Computed values

Task: estimate the r2SCAN + SOC result for cubic Fr$_2$PbCl$_6$ [No. 225].
Answer: valence spin splitting 0.00 meV, valence spin splitting coefficient α 0.00 eV Å, conduction spin splitting 0.00 meV and conduction spin splitting coefficient α 0.00 eV Å